Crystal  Space group  System  Theory  Remark  Result
aqueous cleavage of the Si-O bond of Si(OH)2-O in the ring Si(OH)2O(SiH2O)2 (a cluster model of strained SiO2) by two HF  -  3 further explicit waters, etchant at 1 mol/L, its parts already together, an alternative to the lowest path found, associative path  PBE0-D3(BJ)/SMD//B3LYP-D4  this method missed its lab check  Gibbs free energy barrier at 25 °C (largest rise from the reactants or any preceding minimum) 60.7 kJ mol⁻¹
Ga at the Mo/α-Al2O3 coincidence phase boundary, (110) plane of Mo against the Al-terminated (0001) plane of α-Al2O3  -  most stable site, one solute atom per 0.77 nm², matched at 11:4 surface cells, rotated by 7.1°, Al2O3 strained by 2.4% and -3.9%  r²SCAN  an idealized interface, with no sites tried inside the Al2O3  nearest O neighbor distance of the Ga solute 1.91 Å; nearest Mo neighbor distance of the Ga solute 2.42 Å; nearest Al neighbor distance of the Ga solute 2.51 Å; q_Bader of the Ga solute -0.15 e; Ga solute Voronoi volume 14.0 Å^3
(101)-oriented alpha-cristobalite SiO2 with 4.9 Q3 Si-OH surface sites per nm²  -  band of the C-C stretch of CH3 bonded to C (mixed with the rock of CH3 bonded to C; skeletal bend at C bonded to three C and N; the highest in wavenumber of 3 such; 4 modes per cell) at the reacting site after the step O-H* + Mo(NtBu)2(NMe2)2 → O-Mo(NtBu)2(NMe2)* + HNMe2, 1.6 nm² cell  rev-vdW-DF2  the product may have lower forms  average interatomic distance in the bonds that stretch 1.537 Å
gas-phase reaction SiH2I2 + CH3CH2OH → SiH2IOCH2CH3 + HI  -  -  ωB97M-V//ωB97X-D3(BJ)  this method missed its lab check on activation energies  ΔH‡ (298 K, singlet path, vs. separated reactants) 15.9 kJ mol⁻¹
AlN(0001) terminated by NH2 on 75 % and NH3 on 25 % of the top-layer Al atoms  -  one impact of a neutral 25 eV Ar atom, incident along the normal, on a line that passes 0.88 Å from H 0.5 Å above the top and 0.77 Å from H 0.3 Å above the top, slab at 0 K, at the moment of the greatest force on the projectile  r²SCAN molecular dynamics  one trajectory, not a mean  force on the bombarding species 22.9 eV/Å; d(projectile–nearest N) 1.73 Å; projectile position along the inward surface normal, with the highest host atom as zero -1.39 Å
single Ag adatom at a triangular-microfacet step edge (B step) on the (111) face of Pt  -  -  transition-state theory on PBEsol  the same calculation in r2SCAN+rVV10 missed its lab check on barriers  k_edge per path for hopping along the step foot (T = 25 °C) 2.3e+06 s⁻¹; k_edge per path for hopping along the step foot (T = 100 °C) 3.5e+07 s⁻¹; k_edge per path for hopping along the step foot (T = 250 °C) 7.5e+08 s⁻¹; k_edge per path for hopping along the step foot (T = 400 °C) 4.1e+09 s⁻¹
Ni2Si  Pnma, orthorhombic  Ru diffusion by exchange with a vacancy, on Ni's site, paired with a vacancy of Ni, axes b < a < c  r²SCAN  not checked against measurements  solute–vacancy binding energy (positive = attractive) 0.13 eV
single Cu atom adsorbed on the H-passivated Ge(100)-2×1 surface with one H per dimer atom  -  -  r²SCAN+rVV10  the adatom is metastable, as it's lower once it enters or rearranges the surface  nearest-neighbor Ge distance at the lowest-energy site 2.31 Å; zad − z_top(clean) at the lowest-energy site -0.12 Å; net atomic charge from Bader analysis at the most stable site 0.02 e; size of the adatom's Hirshfeld spin moment at its lowest-energy binding site 0.30 μ_B
alpha-Al2O3  R-3c  Ca on Al's site next to a vacancy of Al, charge -3, spin 1/2, about C1 symmetry, nucleus: O with 3 Al at 1.79 to 1.91 Å, 2.2 Å from the atom with the most spin  PBEsol on HSE06 geometries  -  ¹⁷O A_iso -46.3 MHz; A_dip(¹⁷O) (A∥ = A_iso + 2A_dip) -41.7 MHz; quadrupolar coupling constant χ of oxygen-17 5.47 MHz; Voronoi atomic spin population ρ 0.260 electrons
amorphous Zn2SiO4 network  -  reaction Si-O + NH3 → Si-NH2 + H-O of one molecule with one Si-O bond, lowest found in a search over such bonds  r²SCAN+rVV10  this method missed its lab check on reaction energies; a learned potential made the glass; the search is unsure in glasses with a metal  energy change on reaction, starting from the free gas and the gas-free glass (negative when favoured) -0.41 eV
GaSb (F-43m) with Se on 3.12% of the Sb sites (5.5×10²⁰ cm⁻³)  -  periodic array of neutral dopants, at the undoped r2SCAN+rVV10 lattice, no spin-orbit coupling  r²SCAN  not checked against measurements; the sampled k-points may miss some valleys  Fermi level relative to the conduction band minimum of the undoped host at the same electron concentration with a jellium background 0.539 eV
single Ir adatom on the bare wurtzite ZnO(10-10) surface  -  -  r²SCAN+rVV10  -  d_min(adatom–O) at the saddle point of the lowest-energy hopping path 1.84 Å; adatom height at the transition state of the easiest hop, relative to the clean surface's outermost atom 1.15 Å; atoms-in-molecules (AIM) charge at the saddle point of the minimum-barrier hop 0.04 e; abs(ms) of the adatom from Hirshfeld partitioning, saddle point of the lowest-barrier hop 0.86 μ_B
Si2Ti  Cmcm, orthorhombic  Y_Si center, the lowest of the inequivalent sites, rich limits set by the pure elements or spontaneous vacancies, ignoring other compounds  PBEsol on r²SCAN geometries  not checked against measurements  heat of solution of bulk yttrium at the Ti-rich limit 1.25 eV; heat of solution of bulk yttrium at the Si-rich limit 2.25 eV
HfO4Zr  Pc, monoclinic  Sr_Hf–Ta_Hf pair, an ordered alloy, in its lowest form at each charge  HSE  its two charges lie on unlike sites or axes; not checked against measurements  E(−/2−) - E_VBM 5.04 eV; pressure coefficient of ε(-1/-2) − EV 16 meV/GPa; pressure coefficient of the depth of the (-1/-2) charge transition level below the conduction band edge -6 meV/GPa
zircon-type HfO4Si  -  N_O–Si_Hf pair, charge 0, Cs symmetry, local vibrational mode: the 3rd highest of 3, mostly of atoms other than the defect's Si and N, in a phonon gap  r²SCAN  may depend on the cell's size and k-points; may lie within the host's longitudinal optical band  modal kinetic energy fraction (one Si at 2.62 Å from the defect Si) 0.24; fractional contribution to the kinetic energy of the mode from one oxygen atom located 1.86 Å from the defect silicon 0.15; fractional contribution to the kinetic energy of the mode from one oxygen atom located 1.89 Å from the defect silicon 0.12; mode kinetic energy fraction on the larger contributor of 2 nearby O atoms 0.10; modal KE fraction (nearby O, lower value of 2) 0.10; fractional contribution of the defect's silicon atom to the kinetic energy of the mode 0.05
amorphous In-Ga-Zn oxide (In:Ga:Zn = 1:1:2)  -  H atom (of a hydroxyl; nearest O at 0.985 and 1.80 Å; its O has Zn at 1.94 Å (which has 4 O), Zn at 2.07 Å (4 O), In at 2.30 Å (6 O)) at an O vacancy holding two H (charge +2; as one H on metal and a hydroxyl; the missing O was bonded to 2 In and 2 Zn; nearest metals Zn at 1.9 Å, In at 2.2 Å, In at 2.5 Å, Zn at 2.6 Å and Ga at 3.3 Å)  HSE06 on r²SCAN geometries  such values missed their lab check, which had only other elements; a learned potential made the glass  ²H NMR quadrupolar coupling parameter C_Q 0.237 MHz; asymmetry ηQ of the quadrupole coupling tensor 0.05
bare Cu2O(111)  -  reaction CuCl(py)2* + H* (on O) → Cu vacancy holding 1 H + CuCl(py)2(g) (py = pyridine) at a top Cu atom (originally bonded to 1 O), 1.24 nm² cell  r²SCAN+rVV10  not checked against measurements; another spin state is close in energy; crowded by its periodic images; its electronic state is in doubt  ΔE_des of the etch product 3.75 eV
beta-N4Si3  -  C_Si–V_N pair, on the N site with 3 Si neighbours at a mean 1.73 Å, net spin 1 μB at charge +2 and 0 μB at charge +1  DD-r²SCAN  one charge is never the lowest (negative U)  E(2+/+) - E_VBM 1.04 eV; E_CBM - E(2+/+) 5.92 eV
monoclinic HfO2  P2_1/c, monoclinic  La_Hf–S_O pair, in its lowest form at each charge  DD-r²SCAN  not checked against measurements  lowest eigenvalue of the elastic dipole tensor in charge state -1, with the Fermi level at the VBM (positive for lattice expansion) 10.5 eV; intermediate principal value of the elastic dipole tensor (positive = expansive) for charge state -1, Fermi level at the VBM 30.2 eV; largest eigenvalue of the defect force-dipole tensor at charge -1, with the Fermi level at the valence band edge (positive when the defect expands the lattice) 41.9 eV
bare RuAl (110) substrate  -  C atom (bonded to 3 H and Pt; one of 2 alike) of intact adsorbed Pt(MeCp)Me3, coverage 1.00 per nm²  r²SCAN on r²SCAN+rVV10 geometries  partly dissociated, with a bond stretched by over 18%; at best metastable, as a reacted form is lower  C Bader charge (ground state) -0.16 e; q_Bader(C) with the core hole (hole charge included) -1.09 e; number of electrons gained by the adsorbate on core-hole formation from Bader analysis, which overestimates the charge transfer 0.69
iodine transfer from adsorbed SiFI2 to the Si-terminated HfSi(210) surface (b < c < a setting) to form adsorbed SiFI  -  -  RPBE//rev-vdW-DF2  not checked against measurements  energy of reaction with all species adsorbed separately -0.09 eV
TiSi  Pnma  Ag migration by the vacancy mechanism, on Si's site, paired with a vacancy of Si, axes b < c < a  r²SCAN  -  Bader charge of Ag in the lowest-energy configuration -1.26 e; m_Ag, lowest-energy state 0 μ_B; ground-state relaxation volume 4.4 Å^3; d_min(Ag-Si) in the lowest-energy configuration 2.44 Å; d_min(Ag-Ti) in the lowest-energy configuration 2.66 Å
O3 on Rh(100)  -  -  RPBE//rev-vdW-DF2  the same calculation in rev-vdW-DF2 missed its lab check; a stray imaginary mode, so a lower structure may lie near; some starts fell apart, so it may be short-lived  adsorption energy E_ads (negative = bound) -2.12 eV; formation energy w.r.t. H2O(g) + H2(g) 6.44 eV
zinc-blende InP  -  W_In center, net spin 2 μB at charge +1 and 1 μB at charge 0  HSE  such barriers missed their lab check, and real ones can be far lower  electron capture barrier Eb (classical, CCD, initial charge state q = +1) 0.01 eV; Marcus barrier for conduction-band electron capture by the +1 charge state 0.01 eV